Simulation summary

Calculations on Nd3KTe8 in P21/c, #14 with r²SCAN+rVV10 yield a potassium 3p occupation number per atom of 6.0, an occupied K 3p band center relative to the valence band maximum of -13.98 eV, a neodymium 5d occupation number per atom of 2.0, a tellurium 5s occupation number per atom of 1.8, an occupied Te 5s band center relative to the valence band maximum of -10.66 eV and a tellurium 5p occupation number per atom of 4.4.
Calculations on BaCaZnSn in F-43m with r²SCAN yield a tin 5p occupation number per atom of 4.2 and an occupied Sn 5p band center relative to the valence band maximum of -1.30 eV.
Calculations on Ni2CuAsO6 in P1, #1 with r²SCAN+U yield an arsenic 4p occupation number per atom of 1.1, an occupied As 4p band center relative to the valence band maximum of -6.12 eV, an oxygen 2p occupation number per atom of 5.0 and an occupied O 2p band center relative to the valence band maximum of -3.54 eV.
Calculations on PtCo3La8 in P1, #1 with r²SCAN yield a lanthanum 5d occupation number per atom of 2.3, a La 5d-band center vs. EF (occupied states) of -1.55 eV, a lanthanum 4f occupation number per atom of 0.2, a La 4f-band center vs. EF (occupied states) of -1.46 eV, a cobalt 3d occupation number per atom of 7.9 and a Co 3d-band center vs. EF (occupied states) of -1.70 eV.
With r²SCAN+rVV10, we obtain for GaIn2YBr6 in R3, #146 an yttrium 4d occupation number per atom of 1.7, an indium 5s occupation number per atom of 2.0, an occupied In 5s band center relative to the valence band maximum of -2.31 eV, an indium 5p occupation number per atom of 0.8, a gallium 4s occupation number per atom of 1.9 and an occupied Ga 4s band center relative to the valence band maximum of -3.03 eV.
Calculations on ScMn6Sn6 in P6/mmm with r²SCAN yield a tin 5p occupation number per atom of 3.0 and a Sn 5p-band center vs. EF (occupied states) of -3.30 eV.
Calculations on GaAu8K4 in C2/m, #12 with r²SCAN yield a gallium 4p occupation number per atom of 2.6 and a Ga 4p-band center vs. EF (occupied states) of -2.65 eV.
Calculations on Zn6Ag6Mg in Immm, #71 with r²SCAN yield a silver 4d occupation number per atom of 9.9, an Ag 4d-band center vs. EF (occupied states) of -5.15 eV, a zinc 3d occupation number per atom of 10 and a Zn 3d-band center vs. EF (occupied states) of -7.79 eV.
Calculations on PdNiLa2O6 in P21/c, #14 with r²SCAN+U yield a lanthanum 5d occupation number per atom of 1.1, an occupied La 5d band center relative to the valence band maximum of -2.90 eV, a lanthanum 4f occupation number per atom of 0.2, an occupied La 4f band center relative to the valence band maximum of -1.94 eV, a nickel 3d occupation number per atom of 8.1 and an occupied Ni 3d band center relative to the valence band maximum of -2.89 eV.
With r²SCAN, we obtain for In2Eu3O7 in Cmc21, #36 an indium 5p occupation number per atom of 0.7, an In 5p-band center vs. EF (occupied states) of -4.34 eV, an oxygen 2p occupation number per atom of 4.9 and an O 2p-band center vs. EF (occupied states) of -3.23 eV.
Calculations on La3Ni2Zn2 in C2/m with r²SCAN yield a lanthanum 5d occupation number per atom of 2.5, a La 5d-band center vs. EF (occupied states) of -1.84 eV, a lanthanum 4f occupation number per atom of 0.2, a La 4f-band center vs. EF (occupied states) of -1.45 eV, a nickel 3d occupation number per atom of 8.9 and a Ni 3d-band center vs. EF (occupied states) of -1.92 eV.
Calculations on NaTl3Cl6 in P21/c with r²SCAN+rVV10 yield a thallium 6s occupation number per atom of 1.6, an occupied Tl 6s band center relative to the valence band maximum of -3.21 eV, a thallium 6p occupation number per atom of 0.9, a chlorine 3p occupation number per atom of 5.5 and an occupied Cl 3p band center relative to the valence band maximum of -1.63 eV.
With r²SCAN, we obtain for AlPt6V in P4/mmm, #123 a vanadium 3d occupation number per atom of 3.7, a V 3d-band center vs. EF (occupied states) of -2.40 eV, a platinum 5d occupation number per atom of 8.9, a Pt 5d-band center vs. EF (occupied states) of -3.82 eV, an aluminum 3p occupation number per atom of 2.1 and an Al 3p-band center vs. EF (occupied states) of -5.11 eV.
Calculations on TaNbCo2Sn2 in Pm with r²SCAN yield a tin 5s occupation number per atom of 1.3, an occupied Sn 5s band center relative to the valence band maximum of -7.72 eV, a tin 5p occupation number per atom of 3.0 and an occupied Sn 5p band center relative to the valence band maximum of -2.67 eV.
Calculations on PuTlLiCl5 in C2/c, #15 with r²SCAN+U yield a thallium 6s occupation number per atom of 2.0, an occupied Tl 6s band center relative to the valence band maximum of -3.74 eV, a thallium 6p occupation number per atom of 0.6, a plutonium 6d occupation number per atom of 1.7, a plutonium 5f occupation number per atom of 5.2 and an occupied Pu 5f band center relative to the valence band maximum of -0.55 eV.
Calculations on Ga15In2Zn2 in R-3m, #166 with r²SCAN yield a zinc 3d occupation number per atom of 10, a Zn 3d-band center vs. EF (occupied states) of -7.71 eV, an indium 5s occupation number per atom of 1.3, an In 5s-band center vs. EF (occupied states) of -4.36 eV, an indium 5p occupation number per atom of 1.6 and an In 5p-band center vs. EF (occupied states) of -3.72 eV.
With r²SCAN+U, we obtain for Am5V2O12 in C2/m an oxygen 2p occupation number per atom of 4.8 and an O 2p-band center vs. EF (occupied states) of -4.13 eV.
Calculations on Cu3BrCl3 in P63/m, #176 with r²SCAN+U+rVV10 yield a copper 3d occupation number per atom of 9.7, a Cu 3d-band center vs. EF (occupied states) of -1.98 eV, a bromine 4p occupation number per atom of 5.5, a Br 4p-band center vs. EF (occupied states) of -2.76 eV, a chlorine 3p occupation number per atom of 5.6 and a Cl 3p-band center vs. EF (occupied states) of -3.55 eV.
With r²SCAN+rVV10, we obtain for Tl2ThI2Br4 in C2/m a thallium 6s occupation number per atom of 2.0, an occupied Tl 6s band center relative to the valence band maximum of -3.57 eV, a thallium 6p occupation number per atom of 0.8, a thorium 6d occupation number per atom of 2.2, a thorium 5f occupation number per atom of 0.6 and an occupied Th 5f band center relative to the valence band maximum of -0.95 eV.
Calculations on HoRh3B2 in P6/mmm with r²SCAN yield a holmium 5d occupation number per atom of 2.0, a Ho 5d-band center vs. EF (occupied states) of -2.99 eV, a rhodium 4d occupation number per atom of 8.2, a Rh 4d-band center vs. EF (occupied states) of -3.35 eV, a boron 2p occupation number per atom of 2.4 and a B 2p-band center vs. EF (occupied states) of -4.38 eV.
With r²SCAN, we obtain for Sn2PaLi3Se6 in C2/m, #12 a selenium 4p occupation number per atom of 4.6 and an occupied Se 4p band center relative to the valence band maximum of -2.65 eV.
With r²SCAN, we obtain for Sr2InSn2 in C2/m a tin 5p occupation number per atom of 3.4 and a Sn 5p-band center vs. EF (occupied states) of -2.16 eV.
With r²SCAN+rVV10, we obtain for C20H11Cl2F3N4 in P-1 a chlorine 3p occupation number per atom of 5.0, an occupied Cl 3p band center relative to the valence band maximum of -3.94 eV, a fluorine 2p occupation number per atom of 5.1 and an occupied F 2p band center relative to the valence band maximum of -6.50 eV.
Calculations on Zn2CuPt2NiTi2 in P-4m2, #115 with r²SCAN yield a copper 3d occupation number per atom of 9.7, a Cu 3d-band center vs. EF (occupied states) of -3.32 eV, a zinc 3d occupation number per atom of 10 and a Zn 3d-band center vs. EF (occupied states) of -7.45 eV.
Calculations on Sn3PdRu2Sc3 in P-62m, #189 with r²SCAN yield a tin 5s occupation number per atom of 1.4, a Sn 5s-band center vs. EF (occupied states) of -7.92 eV, a tin 5p occupation number per atom of 2.9 and a Sn 5p-band center vs. EF (occupied states) of -3.07 eV.
Calculations on Ni4B3 in C2/c with r²SCAN yield a nickel 3d occupation number per atom of 8.8, a Ni 3d-band center vs. EF (occupied states) of -2.61 eV, a boron 2p occupation number per atom of 2.7 and a B 2p-band center vs. EF (occupied states) of -5.73 eV.
Calculations on RbLa(SO4)2 in P2/c with r²SCAN yield a sulfur 3p occupation number per atom of 1.2, an occupied S 3p band center relative to the valence band maximum of -5.78 eV, an oxygen 2p occupation number per atom of 4.8 and an occupied O 2p band center relative to the valence band maximum of -2.49 eV.
With r²SCAN+rVV10, we obtain for C14H12Br2S3 in P21212, #18 a carbon 2p occupation number per atom of 3.1, a hydrogen 1s occupation number per atom of 0.7, an occupied H 1s band center relative to the valence band maximum of -5.68 eV, a sulfur 3p occupation number per atom of 4.1, an occupied S 3p band center relative to the valence band maximum of -2.86 eV and a bromine 4p occupation number per atom of 5.1.
Calculations on AlAu4Mg2Sr in R-3m, #166 with r²SCAN yield a gold 5d occupation number per atom of 9.8, an Au 5d-band center vs. EF (occupied states) of -5.13 eV, an aluminum 3p occupation number per atom of 2.9 and an Al 3p-band center vs. EF (occupied states) of -4.26 eV.
With r²SCAN, we obtain for Mg2K2Si2O7 in P-31m, #162 a potassium 3p occupation number per atom of 5.9, an occupied K 3p band center relative to the valence band maximum of -11.86 eV, a silicon 3p occupation number per atom of 0.9, an occupied Si 3p band center relative to the valence band maximum of -3.71 eV, an oxygen 2p occupation number per atom of 5.3 and an occupied O 2p band center relative to the valence band maximum of -2.03 eV.
With r²SCAN, we obtain for Al5Au13 in C2/m, #12 a gold 5d occupation number per atom of 9.7, an Au 5d-band center vs. EF (occupied states) of -5.19 eV, an aluminum 3p occupation number per atom of 2.5 and an Al 3p-band center vs. EF (occupied states) of -4.65 eV.
Calculations on AuFrI2Cl in I4/mmm, #139 with r²SCAN+rVV10 yield a gold 5d occupation number per atom of 9.4, an occupied Au 5d band center relative to the valence band maximum of -3.55 eV, an iodine 5p occupation number per atom of 5.3, an occupied I 5p band center relative to the valence band maximum of -1.87 eV, a chlorine 3p occupation number per atom of 5.5 and an occupied Cl 3p band center relative to the valence band maximum of -2.54 eV.